Simulation summary

## trigonal Pt$_2$S$_2$SeTe in P3m1, As replacing Te (AsTe) (site 2 of 2), site fraction 1/6
PET-OMat-S (machine-learned potential) results
remark: doubtful: it includes the strain energy of another functional's geometry
energy of substitution: 0.03 eV

## Cd5HgS2Te4 in P3m1, Bi substituting for Te (site 4 of 4), 1 in 12
SevenNet-l3i5 (machine-learned potential) results
energy of substitution: 1.23 eV

## orthorhombic Cu$_2$HgSiS$_4$ in Pmn2$_1$, Nb replacing Si (NbSi), site fraction 1/4
DFT-r2SCAN results
energy of substitution: -0.10 eV

## Mn7YO12 in Im-3, No. 204, platinum substituting for manganese (4-fold site), 1/14 substitution
DFT-HSE06 results
remark: not the ground state; doubtful: it includes the strain energy of another functional's geometry
energy of substitution: 3.22 eV

## orthorhombic Ca$_2$AgGa$_3$Al$_4$ in C222, Ge replacing Ga (GeGa) (4-fold site), site fraction 1/9
PET-OMAD-S (machine-learned potential) results
energy of substitution: 0.18 eV

## triclinic Pb$_3$CdSSe$_3$ in P1, Cu replacing Cd (CuCd), site fraction 1/4
PET-OMat-S (machine-learned potential) results
energy of substitution: 1.16 eV

## LaBiO2Te in I4mm, Ge substituting for Bi, 1 in 5
DFT-r2SCAN results
energy of substitution: 0.97 eV

## Bi2Te3-type In$_2$Te$_3$, Sb replacing In (SbIn), site fraction 1/14
r²SCAN+SOC results
remark: doubtful: it includes the strain energy of another functional's geometry
energy of substitution: 0.07 eV

## Ta6Mo in I4/mmm, Nb substituting for Ta (site 2 of 3), 1 in 30
DFT-r2SCAN results
energy of substitution: -0.03 eV

## monoclinic YNbO$_4$, Sr replacing Nb (SrNb), site fraction 1/4
DFT-r2SCAN results
energy of substitution: 8.18 eV

## orthorhombic Hf$_2$ZrRhAu$_2$Al$_3$ in Amm2, Ta replacing Zr (TaZr), site fraction 1/4
DFT-HSE06 results
remark: doubtful: it includes the strain energy of another functional's geometry
energy of substitution: 1.42 eV

## Ti4AuIn3 in P4/mmm, Zn substituting for In (site 2 of 2), 1 in 12
DFT-PBEsol results
energy of substitution: 0.15 eV

## MAX-phase Ti$_2$GaC, N replacing C (NC), site fraction 1/8
DFT-r2SCAN results
energy of substitution: -2.03 eV

## trigonal Sr$_3$Ag$_2$Zn$_2$P$_4$ in P$\bar{3}$m1, Se replacing P (SeP) (4-fold site), site fraction 1/16
DFT-HSE06 results
energy of substitution: -0.33 eV

## monoclinic Na$_2$In$_2$SiS$_6$ in Cc, Se replacing S (SeS) (site 1 of 6), site fraction 1/24
DFT-HSE06 results
energy of substitution: 0.11 eV

## NaCl-type SnSe, Li replacing Sn (LiSn), site fraction 1/16
DFT-HSE06 results
remark: doubtful: it includes the strain energy of another functional's geometry
energy of substitution: -1.39 eV

## rhombohedral Ti$_8$C$_5$ in R$\bar{3}$m, Sn replacing Ti (SnTi) (3-fold site), site fraction 1/16
r²SCAN+SOC results
energy of substitution: 2.28 eV

## tI32-BaGe$_3$, Sr replacing Ba (SrBa) (12-fold site), site fraction 1/8
r²SCAN+SOC results
remark: doubtful: it includes the strain energy of another functional's geometry
energy of substitution: 0.23 eV

## TaNbWCo9 in C2, V substituting for Nb, 1 in 4
DFT-r2SCAN results
energy of substitution: 0.09 eV

## tetragonal Ti$_5$Ta$_3$N$_4$ in P4mm, Nb replacing Ti (NbTi) (site 1 of 5), site fraction 1/20
r²SCAN+SOC results
remark: doubtful: it includes the strain energy of another functional's geometry
energy of substitution: 0.29 eV

## monoclinic In$_5$GaAs$_2$Sb$_4$ in Pm, Sn replacing Sb (SnSb) (site 4 of 4), site fraction 1/8
DFT-PBEsol results
energy of substitution: 0.03 eV

## tetragonal Zr$_2$GaSb$_3$ in P$\bar{4}$m2, Ta replacing Zr (TaZr), site fraction 1/8
PET-MAD-S 1.6 (machine-learned potential) results
energy of substitution: 1.51 eV

## trigonal Mg$_3$Nb$_6$O$_{11}$ in P$\bar{3}$m1, Ba replacing Mg (BaMg) (6-fold site), site fraction 1/6
MACE-MPA-0 (machine-learned potential) results
energy of substitution: 2.61 eV

## La2Pd4GaAl3 in C222, Zr substituting for La, 1 in 6
MACE-MPA-0 (machine-learned potential) results
remark: doubtful
energy of substitution: 1.19 eV

## cubic HfPtNi$_4$ in F$\bar{4}$3m, Co replacing Pt (CoPt), site fraction 1/4
BEEF-vdW results
remark: doubtful: the run may have ended in a false, metastable or unconverged electronic or spin state
energy of substitution: 1.76 eV

## hexagonal Y$_2$CSe in P6$_3$/mmc, Sb replacing Se (SbSe), site fraction 1/8
PET-MAD-S 1.6 (machine-learned potential) results
energy of substitution: 3.25 eV

## C15 NbCo$_2$ in Fd$\bar{3}$m, Bi replacing Nb (BiNb), site fraction 1/8
OFR2 results
energy of substitution: 1.64 eV

## cinnabar CdTe in P3$_1$21, Sc replacing Cd (ScCd), site fraction 1/12
DFT-HSE06 results
remark: doubtful: it includes the strain energy of another functional's geometry
energy of substitution: -0.53 eV

## Ge3N4 in P31c, V substituting for Ge (site 2 of 2), 1 in 12
SevenNet-l3i5 (machine-learned potential) results
energy of substitution: -0.82 eV

## orthorhombic YCu$_3$Al$_2$ in Cmcm, La replacing Y (LaY), site fraction 1/4
r²SCAN+SOC results
remark: doubtful: it includes the strain energy of another functional's geometry
energy of substitution: -0.13 eV

## hexagonal FeCo$_5$ in P$\bar{6}$2m, Mn replacing Fe (MnFe), site fraction 1/6
PET-OMat-S (machine-learned potential) results
energy of substitution: 0.22 eV

## ZnGa2Se4 in P-42m, As substituting for Se, 1 in 16
r²SCAN+rVV10 results
energy of substitution: 1.68 eV